We ran PBE on Ga4AlSb5 (R3m) and found that its density is 5.048 g/cm³, its mean distance to the nearest neighbour is 2.692 Å, its lattice constant a is 4.401 Å, its lattice constant c is 53.82 Å and its mean distance from the Sb site to its 4 nearest neighbours is 2.694 Å.
We ran PBEsol on CaMgAsI (Pmm2) (+0.5% biaxial strain in the (001) plane) and found that its volume is 36 Å³ per atom.
When Al4PAs2Sb (Pm) (-2.25% biaxial strain in the (010) plane) is calculated with HSE06@PBE, the calculated band gap is 1.4 eV.
We ran PBE+D3(BJ) on AuBr$_{6}$Cs$_{2}$Sb (P4/mmm) (at the lattice parameters of Cs$_{2}$AuSbI$_{6}$) (remark: doubtful) and found that its density of states at the Fermi level is 0.223 states/eV per atom.
We ran AM05 on PbTe$_{2}$Zn (I4/mcm) (under 1 GPa) and found that its volume is 27 Å³ per atom.
When ordered In$_{0.4}$Al$_{0.6}$P$_{0.4}$As$_{0.6}$ (Imm2) is calculated with PET-MAD-S 1.6 (machine-learned potential) (remark: without LO-TO splitting), the highest zone-center phonon is 418 cm⁻¹.
We ran SevenNet-0 (machine-learned potential) on CGeSn$_{2}$ (R3m) (remark: doubtful: it relaxed to a cell whose proportions differ from the given one's by over 8%) and found that its lowest optical phonon at the zone centre (negative if imaginary) is 55.02 cm⁻¹.
We ran PBE on Al$_{6}$CuRu (P$\bar{6}$m2) (under 2.5 GPa) (remark: doubtful) and found that its density of states within about 0.2 eV of the Fermi level is 0.369 states/eV per atom.
When CuK$_{5}$Sb$_{2}$ (R$\bar{3}$m) ((0001) biaxial strain, ε = +2.4%) is calculated with PBEsol0, the calculated smallest direct gap is 2.121 eV.
We ran PET-OMAD-S (machine-learned potential) on HfSi$_{6}$TiW (P2) and found that its shear modulus (Hill average) is 114.3 GPa, its Young's modulus (Hill average) is 277.3 GPa, its Poisson's ratio (Hill average) is 0.213, its longitudinal speed of sound in a polycrystal is 6.467 km/s, its transverse speed of sound in a polycrystal is 3.904 km/s and its elastic Debye temperature is 530.2 K.
When La$_{2}$O$_{6}$ScY (P4/mmm) is calculated with SCAN, the calculated band gap is 2.4 eV.
When EuRh2As2 (I4/mmm) is calculated with PBE, the formation energy is -0.8 eV per atom.